DFT (PBEsol) run on Al_4 cluster on monolayer MoSe2, lowest-energy structure found, unreacted with the surface (remark: the same calculation in r2SCAN+rVV10 missed its lab check; the program warned about an electronic state) finished: adatom detachment energy (one atom, final state an isolated adatom) = 1.62 eV